HSE12s+SOC run on ordered Ta0.5Nb0.5Mo (010) (Cmm2), 11.4 Å thick film finished: density of electronic states g(E) within roughly 0.2 eV on either side of the Fermi level = 0.721 states/eV per atom
r2SCAN+SOC run on YTaN2 (11-20) (P6_3/mmc), 6.3 Å thick film finished: density of electronic states g(E) within roughly 0.2 eV on either side of the Fermi level = 0.377 states/eV per atom
r2SCAN meta-GGA run on TaGe2 (0001) (P6_222), 11.2 Å thick film finished: density of electronic states g(E) within roughly 0.2 eV on either side of the Fermi level = 0.605 states/eV per atom
r2SCAN meta-GGA run on Mn2B (101) (I4/mcm), 6.3 Å thick film (remark: doubtful) finished: density of electronic states g(E) within roughly 0.2 eV on either side of the Fermi level = 1.181 states/eV per atom